DFT results

Q: What does DFT (LDA) give for Ag<sub>3</sub>Au<sub>3</sub>Sn<sub>2</sub> [P-6m2]?
A: The N(E) within ~0.2 eV of E<sub>F</sub> is 0.287 states/eV per atom.

Task: estimate the GFN1-xTB (tight binding) result for TiS2 [P63/mmc] (-0.5% uniaxial strain along [0001]) (remark: doubtful: it relaxed to a cell whose proportions differ from the given one's by over 8%; without LO-TO splitting).
Answer: top zone-centre optical mode 365 cm⁻¹

Q: What does PET-OMat-S (machine-learned potential) give for Ru<sub>4</sub>AsP [P4mm]?
A: The V/N is 14 Å³/atom.

Q: What does DFT (PBEsol) give for InSc<sub>2</sub>AlO<sub>6</sub> [R3] (remark: doubtful)?
A: The hole conductivity effective mass (directional harmonic mean) is 1.769 m0.

Task: estimate the PBE0 result for Sr<sub>2</sub>SiMnO<sub>6</sub> [P-3m1] (remark: not the ground state).
Answer: largest single-site spin moment (m<sub>max</sub>) 2.591 μ_B

Q: What does DFT (PBEsol) give for C14 Laves phase TiFe2 [P63/mmc] (-3% biaxial strain in the (0001) plane)?
A: The cell parameter a is 4.517 Å, the lattice constant c is 7.851 Å, the ρ<sub>calc</sub> is 7.639 g/cm3, the mean nearest-neighbour distance is 2.389 Å, the shortest Ti nearest-neighbour distance is 2.662 Å and the maximum first-shell bond length around titanium is 2.862 Å.
When unstrained TiFe2 (C14, P63/mmc) is measured, a = 4.79, c = 7.81 Å.

Q: What does HSE06@PBE give for InGa2AlO6 [R3] (+0.5% biaxial strain in the (0001) plane)?
A: The calculated E<sub>g</sub> is 3.9 eV.

Q: What does DFT (PBEsol) give for Zr3Al [Pm-3n]?
A: The ρ<sub>calc</sub> is 6.072 g/cm3, the mean nearest-neighbour distance is 2.820 Å, the cell parameter a is 5.479 Å and the mean bond length between the Zr site and its 14 nearest neighbours is 3.183 Å.
Experiment gives Zr3Al (Pm-3m) a density of 5.971 g/cm³ (X-ray density).

Q: What does DFT (PBEsol) give for TiPdAgIn [F-43m] (at 4 GPa)?
A: The cell parameter a is 6.387 Å, the ρ<sub>calc</sub> is 9.609 g/cm3, the mean nearest-neighbour distance is 2.766 Å and the mean bond length between the Ti site and its 8 nearest neighbours is 2.766 Å.

Task: estimate the DFT (PBEsol) result for ZrSe<sub>2</sub> [Fm-3m].
Answer: lowest zone-centre optic mode frequency (negative when imaginary) 127.4 cm⁻¹

Task: estimate the DFT (PBEsol) result for Ge<sub>4</sub>WPbO<sub>8</sub> [P2/m].
Answer: V/N 16 Å³/atom

Q: What does Stillinger-Weber (force field) give for CdZnSSe [P3m1]?
A: The lowest zone-centre optic mode frequency (negative when imaginary) is 89.46 cm⁻¹.